{"formula": "diopside (CaMgSi2O6)", "sg": "C2/c", "xc": "r2SCAN meta-GGA", "mass density [g cm⁻³]": 3.27, "decomposition energy ΔEd (compound minus competing phases) [meV atom⁻¹]": -16, "energy of cohesion [eV/atom]": 6.21, "expt.": "density 3.3 g/cm³ (diopside, specific gravity)"}
{"formula": "Hf₃O₂S₄", "sg": "C2/m", "case": "carriers: electrons", "xc": "HSE06 hybrid DFT", "HSE06 electron effective mass along the lightest direction [m_0]": 0.26, "me* (HSE06, heaviest direction) [m_0]": 23.13, "assured electron density-of-states effective mass (HSE06) [m_0]": 1.34, "HSE06 Fermi surface complexity factor for electrons": 5.8, "assured Nv*K* for electrons (HSE06)": 2.8, "minimum vertical separation between the two lowest conduction bands near the CBM (HSE06) [eV]": 0.63}
{"formula": "BaCu₂O₄", "sg": "I4₁/a", "xc": "HSE06 hybrid DFT", "theoretical electronic band gap [eV]": 2.23}
{"formula": "SOF2", "sg": "Cm", "xc": "HSE06+D3", "volume [Å³/atom]": 17.9}
{"formula": "ordered Ga₀.₂Al₀.₈As", "sg": "Cmc2₁", "case": "temperature: 300, mass of: Ga, mass: 27.0", "xc": "Boltzmann equation in r2SCAN+rVV10, with Ga's mass set to 27", "coherence fraction κC/(κP + κC) at 300 K from r2SCAN BTE calculations with one element's mass modified [%]": 1.14, "relative weight of four-phonon processes in the scattering of heat-conducting phonons at 300 K after changing the mass of one atomic species (r2SCAN Boltzmann transport) [%]": 17.3, "Λ50 at 300 K (phonon BTE, r2SCAN, mass of one element changed) [nm]": 321.6, "κL along a at 300 K (BTE, r2SCAN, one element's mass modified) [W/m-K]": 55.07, "phonon thermal conductivity along the b axis at T = 300 K from r²SCAN Boltzmann transport calculations with the mass of one atomic species modified [W/m-K]": 67.65, "κL along c at 300 K (r2SCAN BTE, mass of one atomic species changed) [W/m-K]": 66.92}
{"formula": "LiVFe₂Si₂", "sg": "P-3m1", "xc": "r2SCAN meta-GGA", "ΔHf [eV/atom]": -0.24}
{"formula": "La₂Bi₁₂O₁₄(TeO₃)₄TeSe₂", "sg": "Fmm2", "case": "gap: own, wavelength: 248, period: 100, width: 30, height: 150", "xc": "r2SCAN+rVV10, with independent particles", "n (film, λ = 248 nm)": 2.47, "film k at 248 nm": 1.65}
{"formula": "YFe₃RhAs₁₂", "sg": "P2₁/m", "xc": "r2SCAN meta-GGA", "total magnetic moment per atom [μB per atom]": 0.00}
{"formula": "Pd₂Pt", "sg": "Pnma", "xc": "optB86b-vdW", "total magnetic moment per atom [μB per atom]": 0.00}
{"formula": "Te₈S", "sg": "C2", "xc": "r2SCAN+rVV10", "ΔHf [eV/atom]": 0.01}
{"formula": "Ba₃Se₄", "sg": "C2/m", "xc": "r2SCAN+rVV10 with the gap of HSE06, with independent particles", "film k at 193 nm": 1.52, "n (film, λ = 193 nm)": 2.73}
{"formula": "NaSbTeSe", "sg": "R3m", "case": "temperature: 900, bands: hse06, carriers: holes, doping: 19", "xc": "r2SCAN's bands fitted to HSE06's (with spin-orbit coupling)", "bandgap of the input band structure (HSE06 with SOC) [eV]": 1.13}
{"formula": "SnB₂O₅", "sg": "P2₁/c", "xc": "HSE06 hybrid DFT", "theoretical electronic band gap [eV]": 3.80}
{"formula": "ScHf₂N₃", "sg": "P-3m1", "xc": "r2SCAN meta-GGA", "ΔHf [eV/atom]": -2.04}
{"formula": "LuCuTe2", "sg": "P3m1", "xc": "HSE06 hybrid DFT", "theoretical electronic band gap [eV]": 1.27}
{"formula": "Lu₂Cu₆ScIn₃O₁₂", "sg": "R-3", "case": "temperature: 300, grain: 50", "xc": "Boltzmann equation in r2SCAN+U", "average phonon linewidth-to-frequency ratio at 300 K from the Boltzmann transport equation with r2SCAN+U [%]": 1.36}